When GdMn3V4O12 (space group Im-3) is calculated with r²SCAN+rVV10 (remark: the magnetic order is undecided), the magnetic moment is 0.65 μB per atom.
When BaCa2Zn (space group P4mm) is calculated with r²SCAN, the density is 3.09 g/cm³, the energy above competing phases is 27 meV/atom, the cohesive energy is 2.02 eV/atom and the states at Fermi level is 0.76 per eV per atom.